compound  space group  case  theory  remark  formation energy [eV]
tetragonal VFePtPd  I-4m2, tetragonal  Va_Pt⁰, 32-atom simulation cell, with respect to the elemental phases  DFT-r2SCAN  doubtful  2.55
Ca4RhAg3  R-3m  neutral Ag vacancy (next to 3 Ag, 8 Ca and 3 Rh), 32-atom cell, from the pure elements  PET-OMat-S (machine-learned potential)  -  0.55
Cd2Hg2STe3  Pmm2  neutral Hg-on-Cd antisite (next to 2 S and 2 Te), 32-atom cell, from the pure elements  DFT-r2SCAN  -  0.94
tetragonal NbVCu2Ge4  P4mm, tetragonal  Va_Cu⁰, 32-atom simulation cell, with respect to the elemental phases  DFT-r2SCAN  -  0.56
trigonal NbSnS2Se2  P-3m1, trigonal  S_i⁰, 24-atom simulation cell, with respect to the elemental phases  r²SCAN+D3(BJ)  -  1.30
monoclinic Ga3SiCN3  Pm, monoclinic  v_C⁰, 32-atom simulation cell, with respect to the elemental phases  DFT-r2SCAN  -  4.77
hexagonal close-packed elemental barium  -  Ne_i⁰, 36-atom simulation cell, with respect to the elemental phases  PET-OMAD-S (machine-learned potential)  -  0.84
monoclinic ordered HfS0.25Se1.75  Pm, monoclinic  Hf_i⁰, 24-atom simulation cell, with respect to the elemental phases  r²SCAN+D3(BJ)-ATM  doubtful: it includes the strain energy of another functional's geometry  -0.92